- trigonal Zr2TiC3 (No. 164): r2SCAN (remark: doubtful) Drude ħω_p (ab-plane component) 3.412 eV
- β-LiAl (No. 227), uniaxial strain ε = -1.5% along [111]: r2SCAN (remark: doubtful) Drude ħω_p (ab-plane component) 2.718 eV
- BaSi2 (R-3m): r2SCAN (remark: doubtful) Drude ħω_p (ab-plane component) 1.909 eV
- hexagonal CoTe (No. 194): PBEsol Drude ħω_p (ab-plane component) 4.768 eV, mean ρ_0 × λ over crystal directions 9.796 10⁻¹⁶ Ω m², in-plane ρ_0 × λ (⊥ c) 10.20 10⁻¹⁶ Ω m², bulk resistivity × MFP, c direction 9.085 10⁻¹⁶ Ω m²